DFT results

r2SCAN+rVV10 gives titanium-doped ZrO₂ in the polar Pca2_1 phase, Ti on 6.25% of cation sites ((001)-oriented film, ε = -1% (biaxial), one Zr₃₀Ti₂O₆₄ special quasirandom structure, monodomain, x1 along the long cell axis, x3 along P referenced to fluorite) (remark: not checked against measurements) a d33,f along the film normal of -4.02 pm/V.

r2SCAN+rVV10 gives silicon-doped Hf₀.₅Zr₀.₅O₂ in the polar Pca2_1 phase, Si on 6.25% of cation sites ((001)-oriented film, ε = -3% (biaxial), one Hf₁₅Zr₁₅Si₂O₆₄ special quasirandom structure, monodomain, x1 along the long cell axis, x3 along P referenced to fluorite) (remark: not checked against measurements; functionals disagree widely) a d33,f along the film normal of -0.23 pm/V.

r2SCAN+rVV10 predicts that yttrium-doped wurtzite Al₀.₇₅Sc₀.₂₅N (16.7% of cation sites) ((0001) film, εxx = εyy = -1%, single SQS cell (Al₂₈Sc₁₂Y₈N₄₈), single ferroelectric domain) (remark: this method missed its lab check) has a d33,f along the film normal of 10.84 pm/V.

PBEsol gives ZrO₂:Ba (Pca2₁, 3.12% cation-site substitution, 1.56% of O sites vacant for charge balance) ((001)-oriented film, ε = +1% (biaxial), one Zr₃₁BaO₆₃ special quasirandom structure, monodomain, x1 along the long cell axis, x3 along P referenced to fluorite) (remark: not checked against measurements) a d33,f along the film normal of -5.51 pm/V.